Simulation summary

DD-r2SCAN predicts that In on Si's site next to interstitial C in diamond cubic Si [Fd-3m] (net spin 1 μB at charge 0 and 0 μB at charge -1) (remark: such values missed their lab check) has an E_em^vert (e⁻ capture, initial q = 0) of 0.39 eV, a vertical optical ionization energy, electron to the conduction band, initial charge state -1 of 0.58 eV, a vertical PL energy, valence band hole captured by the defect at q = -1 of 0.56 eV and a vertical absorption energy for exciting a valence band electron to the defect at charge 0 of 0.76 eV.
DD-r2SCAN predicts that an In–F defect pair (In(Hf)–F(O)) in monoclinic HfO2 [No. 14] (on O bonded to 3 Hf at 2.08 Å on average, magnetization 1 μB per cell at charge -1 and 0 μB per cell at charge -2) (remark: one charge is never the lowest (negative U); it has rearranged away from the named sites; the host also self-traps holes; such values missed their lab check) has a vertical PL energy, valence band hole captured by the defect at q = -2 of 2.84 eV.
HSE06 gives O-site C (C(O)) in monoclinic ZrO2 (O site surrounded by 4 Zr atoms averaging 2.21 Å away, m_tot(q = +1) = 1 μB, m_tot(q = 0) = 0 μB, q = +1 not in its ground-state configuration) (remark: one charge is never the lowest (negative U); the host also self-traps holes; such energies were too low in their lab check) a vertical PL energy, valence band hole captured by the defect at q = 0 of 1.69 eV and a vertical absorption energy for exciting a valence band electron to the defect at charge +1 of 4.03 eV.